{"compound": "ScSbO4", "space_group": "C2/m", "method": "hybrid DFT (HSE06)", "lowest zone-center optical phonon frequency (negative if imaginary) [cm⁻¹]": 106.1}
{"compound": "CuIn3P2Se2", "space_group": "P-4m2", "method": "B3LYP", "calculated direct band gap [eV]": 1.097}
{"compound": "Sr4GeSeI2", "space_group": "P2/m", "method": "TM", "atomic volume [Å^3/atom]": 35.6}
{"compound": "MgNi", "space_group": "P4/mmm", "method": "DFT (PBEsol)", "remark": "without LO-TO splitting", "highest Γ-point phonon frequency [cm⁻¹]": 292}
{"compound": "SnGeHfO6", "space_group": "P312", "method": "revPBE0", "remark": "without LO-TO splitting", "highest Γ-point phonon frequency [cm⁻¹]": 729}
{"compound": "CdHg3Sb4As4", "space_group": "R3m", "method": "PET-OMat-S (machine-learned potential)", "remark": "doubtful: it relaxed to a cell whose proportions differ from the given one's by over 8%", "atomic volume [Å^3/atom]": 30.1}
{"compound": "Lu2PdZnO6", "space_group": "R-3", "method": "WC", "atomic volume [Å^3/atom]": 11.7}
{"compound": "In2Ga3P3As2", "space_group": "R3m", "method": "MACE-MPA-0 (machine-learned potential)", "K0 [GPa]": 65}